Within DFT-PBEsol, KI (Fm-3m) is found to have a bulk modulus of 13 GPa. Measurements on KI (Fm-3m) find a bulk modulus of 12.3 GPa (single crystal, 298 K, from single-crystal elastic constants).